Computed values

crystal, space group, system, measured, theory, theoretical energy band gap [eV]
MgZnSn2As4, I-4, "+2% biaxial strain in the (100) plane, other dimensions held", -, LC-ωPBE, 5.2
PtAu, P4/mmm, 1 + 1 superlattice, "Au0.5Pt0.5 (alloy): band gap 0 eV (metallic, no gap)", DFT-HSE06, 0.0
CaBi2S4, R-3m, -, -, r²SCAN+rVV10, 1.5
CuAu-ordered CuAlSe2, P-4m2, -, "CuAlSe2 (phase not stated): band gap 2.65 eV (110 K, direct, A transition, phase-shift-difference spectroscopy)", DFT-HSE06, 1.9
Mg2YFe2, I4/mmm, -, -, DFT-PBEsol, 0.0
gallium niobate, I-4, "+2% uniaxial strain along [110], other dimensions held", -, DFT (LDA), 4.8
hexagonal Pd2Ge, P-62m, +5.4% shear strain between [0001] and [11-20], -, DFT-HSE06, 0.0
HgMg3S2Te2, R3m, -, -, DFT-PBEsol, 0.3
Ag2BiGaTe4, I-4, -, -, DFT-PBEsol, 0.5
HfTaNbC3, P3m1, +1.2% biaxial strain in the (11-20) plane, -, DFT-HSE06, 0.0
Ta3W2Ti, P4/mmm, -, -, rSCAN, 0.0
NiCu4, I4/m, -2.4% biaxial strain in the (001) plane, "unstrained Cu0.8Ni0.2 (alloy): band gap 0 eV (metallic, no gap)", DFT (LDA), 0.0
RbKTe, P4/nmm, -, -, evGW0@r²SCAN, 3.7
AlPt2Si2, C2/m, -, -, HSE12, 0.0
ZnMg2, I4/mcm, -, -, WC, 0.0
V4InSnC2, P-6m2, -, -, DFT-HSE06, 0.0
HfMoS2Te2, P-6m2, -, -, DFT-HSE06, 0.0
BeMgZn2Te4, P-42m, -, -, DD-PBE0+SOC, 2.3
Hf2CoSn3, Cmmm, -, -, DFT-HSE06, 0.0
VWCr2, Fm-3m, -, -, DFT (LDA), 0.0
Zn5S4Te, P3m1, -3% uniaxial strain along [1-100], -, r²SCAN+D3(BJ)-ATM+SOC, 0.2
M'-type gadolinium tantalate, -, -1% biaxial strain in the (001) plane, -, DFT-HSE06, 5.7
LaAl4AgS8, R3m, -, -, DFT-HSE06, 2.5
BaGe2Te3, P-3m1, -, -, MS-B86bl, 1.1